r²SCAN run on CdZn(NH2)F3 in Cmc21, (110) surface finished: surface energy per unit area = 0.4 J m-2
r²SCAN run on Bi12AuTa3O28 (110) surface in P1 (remark: may be polar) finished: surface energy per unit area = 0.6 J m-2
r2SCAN+rVV10 run on Cu3Al (100) surface in Pmmn finished: surface energy per unit area = 1.8 J m-2
r2SCAN+rVV10 run on Cs3SbSe3 (221) surface in P2_13 (remark: perhaps lowered by a distortion) finished: surface energy per unit area = 0.3 J m-2
r²SCAN run on ordered W0.5Mo0.5O3 (10-10) surface in P3 (remark: may be polar) finished: surface energy per unit area = 1.6 J m-2
r²SCAN run on CoSn2 (301) surface in I4/mcm finished: surface energy per unit area = 0.8 J m-2
r²SCAN run on Sc4TaC4 in C2/m, (10-1) surface finished: surface energy per unit area = 1.4 J m-2
r²SCAN run on TaZnGa2 (111) surface in Cmmm finished: surface energy per unit area = 1.5 J m-2
r²SCAN run on La2Mo3O12 (101) surface in P-42_1m (remark: perhaps lowered by a distortion) finished: surface energy per unit area = 0.5 J m-2
r²SCAN run on ZrW2N4 (100) surface in Pbcn (remark: may be polar) finished: surface energy per unit area = 3.9 J m-2
r²SCAN run on ScTi4N6 in Cmcm, (001) surface finished: surface energy per unit area = 1.7 J m-2
r²SCAN run on Co2FeGa (331) surface in Fm-3m finished: surface energy per unit area = 2.5 J m-2
r2SCAN+rVV10 run on RaB6 (100) surface in Pm-3m finished: surface energy per unit area = 2.2 J m-2
r²SCAN run on Ta5Zn (102) surface in P4/mmm finished: surface energy per unit area = 2.7 J m-2
r²SCAN run on LaNiSb (10-11) surface in P6_3/mmc, no spin finished: surface energy per unit area = 1.1 J m-2
PBEsol run on Co10Ni2BP11 in Pm, (001) surface, no spin finished: surface energy per unit area = 1.6 J m-2